Calculated properties

4H-SiC (P63mc), Ti on Si's site next to interstitial O, 4H polytype, charge +1, spin 1/2, on the quasi-cubic site of Si, about Cs symmetry, nucleus: Si with 1 O at 1.69 Å and 3 C at 1.83 to 1.86 Å, 2.67 Å from the atom with the most spin
functional: PBEsol on HSE06 geometries
remark: the isotropic part lacks core polarization
isotropic ²⁹Si hyperfine coupling a: -16.0 MHz
axial ²⁹Si hyperfine coupling b (A∥ = a + 2b): -3.43 MHz

beta-trisilicon tetranitride (#176), Pd replacing Si, charge -1, spin 3/2, about Cs symmetry, nucleus: Si with 4 N at 1.68 to 1.74 Å, 3.09 Å from the atom with the most spin
functional: DD-PBE0 on HSE06 geometries
remark: the ground state is unsure; the isotropic part lacks core polarization
isotropic ²⁹Si hyperfine coupling a: 2.16 MHz
axial ²⁹Si hyperfine coupling b (A∥ = a + 2b): -0.43 MHz

hafnium orthosilicate (#141), Ni replacing Hf, charge -2, spin 1, about C2v symmetry, nucleus: Si with 4 O at 1.61 to 1.64 Å, 3.71 Å from the atom with the most spin, mean of 2 alike
functional: HSE06
remark: the isotropic part lacks core polarization
isotropic ²⁹Si hyperfine coupling a: -1.51 MHz
axial ²⁹Si hyperfine coupling b (A∥ = a + 2b): -0.43 MHz

zincblende Si0.5Ge0.5 (#216), Re replacing Si, an ordered alloy, charge 0, spin 1/2, about D2d symmetry, nucleus: Si with 4 Ge at 2.40 to 2.41 Å, 3.94 Å from the atom with the most spin, mean of 4 alike
functional: DD-PBE0 on HSE06 geometries
remark: the isotropic part lacks core polarization
isotropic ²⁹Si hyperfine coupling a: 6.73 MHz
axial ²⁹Si hyperfine coupling b (A∥ = a + 2b): 0.30 MHz